DFT results

Compound  Method  Reaction entropy at 298 K and 1 bar [J/(mol K)]  Zero-point contribution to the reaction enthalpy [kJ/mol]
gas-phase conversion of ScBr2Cl to ScBrCl2 via protonolysis by HCl with release of HBr  ωB97X-D3(BJ)  2.4  -1.0
gas-phase protolysis Al(CH3CH(CH3)O)(CH3)2 + HBr → Al(CH3)2Br + CH3CH(CH3)OH  ωB97X-D3(BJ)  18.5  12.0